Computed values

Within r2SCAN+D3(BJ), a two-dimensional (2D) nanosheet of BiCaBS4 (C2/m) (1L) is found to have a formation energy of -1.00 eV per atom.
Within r²SCAN, Ni12Hf2P7 (P-6) is found to have a lattice constant a of 8.929 Å and a lattice constant c of 3.550 Å.
Zn2CaRb2Se4 (C2/m) was studied in r2SCAN+rVV10, where its calculated band gap equals 2.31 eV.
the Pd7Mo (100) surface (I4/mmm) (3.9 Å slab) was studied in HSE06 (remark: doubtful: it includes the strain energy of another functional's geometry), where its surface energy equals 1.58 J/m².
Within SOGGA, the (110) surface of TiNb (P4/mmm) (12.1 Å film) is found to have a density of states within about 0.2 eV of the Fermi level of 1.577 states/eV per atom.
Within HSE06, Sc substituting for Zr (14-fold site) in Zr6FeSb2 (P31m) (1 in 18) is found to have a substitution energy of 0.07 eV.
the SnGe4C (100) surface (I-4m2) (slab thickness 7.6 Å, H-passivated) was studied in rMS-RPBEl (remark: doubtful: it includes the strain energy of another functional's geometry), where its surface energy relative to the bulk and H2 molecules equals -0.220 J/m².
In3TiMg2S8 (R-3m) was studied in HSE06 (remark: doubtful), where its calculated widest gap near the Fermi level equals 1.873 eV.